Simulation summary

crystal & symmetry & case & functional & remark & result \\
\hline
SnRu2U2 & P4/mbm, tetragonal & (100)-oriented surface, 3.7 Å thin film & MACE-MPA-0 (machine-learned potential) & - & surface energy per unit area 1.50 J/m^2 \\
InTi3S6 & R-3, rhombohedral & Al replacing In, 1-in-4 replacement & DFT (r2SCAN) & doubtful & substitution energy E_sub 0.47 eV \\
CuAgCo2 & R-3m, rhombohedral & (11-20)-oriented surface, 5.2 Å thin film & hybrid DFT (HSE06) & - & calculated bandgap energy 0.00 eV \\
CaIn3Bi2 & C2/c & (110) surface, 11.2 Å film & hybrid DFT (HSE06) & - & electronic DOS in a window of about ±0.2 eV centered on the Fermi energy 0.195 states/eV per atom \\
Cs2GeF2Cl4 & I4/mmm, tetragonal & - & r²SCAN+SOC & doubtful: it includes the strain energy of another functional's geometry & E_form -2.09 eV atom⁻¹ \\
CoBaSi2 & - & film with its surfaces parallel to the (100) planes, roughly 10 angstroms thick, using the ordered phase's crystallographic axes, outermost barium atoms replaced by calcium & SOGGA & - & electronic DOS in a window of about ±0.2 eV centered on the Fermi energy 0.776 states/eV per atom \\
Sr2Cu3ZnSn4 & C222 & - & DFT (r2SCAN) & - & lattice parameter a 6.338 angstrom; b-axis length 6.346 angstrom; lattice constant c 11.16 angstrom \\
InGa5TeSe5 & - & neutral In-on-Ga antisite (site 1 of 5) in a sheet, 36-atom cell, from the pure elements & DFT (PBEsol) & - & formation energy E_f 0.31 eV \\
AlCrIn2O6 & R3, rhombohedral & - & DFT (PBEsol) & - & cell volume per atom 10.5 Å3/atom \\
VMo2Se2Te4 & P3m1, trigonal & Bi replacing Se (site 1 of 2), 1-in-8 replacement & PBEsol+DMFT & doubtful: differences from other cells or methods may come from unequal k-meshes, smearings or other settings & maximum dynamically screened moment of a d shell in the paramagnetic state 0.935 μB; largest instantaneous d-shell magnetic moment 2.051 μB \\
Au2V3Nb & Amm2, orthorhombic & - & RPA@r²SCAN & - & energy relative to the composition-weighted average of Nb2Au and V2Au in their Fmmm forms 10.58 meV atom⁻¹ \\
MgCdSSe & P3m1 & (11-20) surface, 10.4 Å film & hybrid DFT (HSE06) & - & calculated bandgap energy 3.16 eV \\
MgCs2H4 & I4/mmm, tetragonal & neutral H vacancy (6-fold site), calculated in a cell of 63 atoms & vdW-DF2 & doubtful: a missing or small moment may come from starting with too little spin, or none & net magnetic moment of the simulation cell (spin only) 0.000 μB; max. atomic spin moment m_s 0.000 μB \\
D022 Pt3V & - & Sc replacing Pt (site 2 of 2), 1-in-27 replacement & r²SCAN+D3(BJ)-ATM & - & substitution energy E_sub -1.67 eV \\
Bi2O2ClBr & - & freestanding sheet, at an in-plane biaxial strain of -2% & MS2 & - & VBM depth below vacuum 7.25 eV \\
ZnSiP2 & Fdd2, orthorhombic & - & hybrid DFT (HSE06) & - & cell volume per atom 19.0 Å3/atom \\